Calculated properties

Crystal & Space group & System & Functional & Remark & ⁶⁹Ga nuclear quadrupole coupling eQV_zz/h [MHz] & Voronoi spin population of the atom [electrons] \\
\hline
wurtzite GaN & P63mc & Mn on Ga's site next to a vacancy of Ga, charge 0, spin 5/2, about Cs symmetry, nucleus: Ga with 4 N at 1.92 to 1.95 Å, 5.54 Å from the atom with the most spin, mean of 2 alike & PBEsol on HSE06 geometries & may be spin-contaminated; not a gapped ground state in this method & 10.6 & -0.002 \\
beta-gallium oxide & - & Sr replacing Ga (SrGa), charge +1, spin 1, on the Ga site with 6 O at a mean 2.00 Å, about Cs symmetry, nucleus: Ga with 4 O at 1.81 to 1.89 Å, 1.89 Å from the atom with the most spin, mean of 2 alike & PBEsol on HSE06 geometries & a lower, rearranged state exists & 19.4 & -0.001 \\